First-principles data

We ran HSE06 on a defect pair of a Si atom occupying an Al lattice site and a Si atom occupying an Al lattice site (SiAl–SiAl) in α-Al2O3 (space group #167) (charge +1, spin 1/2, about C1 symmetry, nucleus: O with 1 Si at 1.70 Å and 2 Al at 1.85 to 1.96 Å, 2.45 Å from the atom with the most spin) (remark: this charge is never the stable one; the sign means little, as η is near 1) and found that its quadrupole coupling eQVzz/h of ¹⁷O is 4.17 MHz and its field-gradient asymmetry η is 0.94. When a defect pair of a C atom occupying an O lattice site and an Y atom occupying a Zr lattice site (CO–YZr) in m-ZrO2 (charge 0, spin 1/2, on the O site with 3 Zr at a mean 2.09 Å, about C1 symmetry, nucleus: O with 3 Zr at 2.04 to 2.15 Å, 2.74 Å from the atom with the most spin) is calculated with DD-PBE0 on HSE06 geometries (remark: the sign means little, as η is near 1), the quadrupole coupling eQVzz/h of ¹⁷O is 0.52 MHz. We ran r²SCAN on HSE06 geometries on a Ta atom occupying a Ti lattice site (TaTi) in rutile TiO2 (charge 0, spin 1/2, about C2v symmetry, nucleus: O with 3 Ti at 1.86 to 2.03 Å, 2.03 Å from the atom with the most spin, mean of 2 alike, the lower in isotropic coupling's size of 2 such) (remark: the defect's images may have set the spin's place; the sign means little, as η is near 1) and found that its quadrupole coupling eQVzz/h of ¹⁷O is 1.11 MHz. We ran DD-PBE0 on HSE06 geometries on La on Hf's site next to Nb on Hf's site in monoclinic HfO2 (space group P21/c) (charge -1, spin 1/2, about C1 symmetry, nucleus: O with 3 Hf at 2.07 to 2.32 Å, 1 Nb at 2.27 Å and 1 O at 2.37 Å, 2.27 Å from the atom with the most spin) (remark: the sign means little, as η is near 1) and found that its quadrupole coupling eQVzz/h of ¹⁷O is 1.32 MHz. When Hf on Si's site next to interstitial Na in alpha-quartz SiO2 (space group P3221) (charge 0, spin 1/2, about C1 symmetry, nucleus: O with 2 Si at 1.62 to 1.63 Å, 3.39 Å from the atom with the most spin) is calculated with r²SCAN on HSE06 geometries (remark: this charge is never the stable one), the quadrupole coupling eQVzz/h of ¹⁷O is -5.26 MHz and the net spin on the atom (in its Voronoi cell) is 0.029 electrons. When a defect pair of a Fe atom occupying a Ga lattice site and a Li atom occupying a Ga lattice site (FeGa–LiGa) in monoclinic Ga2O3 (charge +1, spin 3, on the Ga site with 4 O at a mean 1.84 Å and the Ga site with 6 O at a mean 2.00 Å, about C1 symmetry, nucleus: O with 3 Ga at 1.85 to 2.01 Å, 5.79 Å from the atom with the most spin) is calculated with r²SCAN on HSE06 geometries, the quadrupole coupling eQVzz/h of ¹⁷O is 2.23 MHz and the net spin on the atom (in its Voronoi cell) is 0.187 electrons. We ran HSE06 on a defect pair of a P atom occupying a Si lattice site and a Si monovacancy (PSi–VSi) in zircon-type HfSiO4 (charge 0, spin 1/2, about C1 symmetry, nucleus: O with 2 Hf at 1.94 to 1.97 Å, 2.5 Å from the atom with the most spin) (remark: the sign means little, as η is near 1) and found that its quadrupole coupling eQVzz/h of ¹⁷O is -0.78 MHz and its field-gradient asymmetry η is 0.99. When a Rh atom occupying a Mg lattice site (RhMg) in rock-salt MgO (charge 0, spin 1/2, about D4h symmetry, nucleus: O with 5 Mg at 2.09 to 2.13 Å and 1 Rh at 2.12 Å, 2.12 Å from the atom with the most spin, mean of 4 alike) is calculated with r²SCAN on HSE06 geometries, the quadrupole coupling eQVzz/h of ¹⁷O is -3.71 MHz and the net spin on the atom (in its Voronoi cell) is 0.003 electrons. We ran r²SCAN on HSE06 geometries on a Pt atom occupying a Ge lattice site (PtGe) in argutite (GeO2) (charge +1, spin 1/2, about D2h symmetry, nucleus: O with 1 Pt at 1.91 Å and 2 Ge at 1.92 Å, 1.91 Å from the atom with the most spin, mean of 2 alike) (remark: the sign means little, as η is near 1) and found that its quadrupole coupling eQVzz/h of ¹⁷O is 6.38 MHz. When a defect pair of a Li atom occupying a Zn lattice site and a S atom occupying an O lattice site (LiZn–SO) in wurtzite ZnO (charge 0, spin 1/2, about Cs symmetry, nucleus: O with 1 Li at 1.88 Å and 3 Zn at 1.94 to 1.95 Å, 3.17 Å from the atom with the most spin) is calculated with r²SCAN on HSE06 geometries (remark: this charge is never the stable one), the quadrupole coupling eQVzz/h of ¹⁷O is 2.94 MHz and the net spin on the atom (in its Voronoi cell) is 0.061 electrons. We ran r²SCAN on HSE06 geometries on a defect pair of an Al atom occupying a Zr lattice site and a N atom occupying an O lattice site (AlZr–NO) in ordered Hf0.5Zr0.5O2 (space group #7) (polar orthorhombic phase, Hf and Zr in alternate (001) planes, charge +3, spin 1/2, on the O site with 1 Hf and 2 Zr at a mean 2.11 Å, about C1 symmetry, nucleus: O with 1 N at 1.32 Å, 1 Zr at 2.17 Å and 1 Hf at 2.51 Å, 1.32 Å from the atom with the most spin) and found that its quadrupole coupling eQVzz/h of ¹⁷O is -11.5 MHz and its net spin on the atom (in its Voronoi cell) is 0.223 electrons.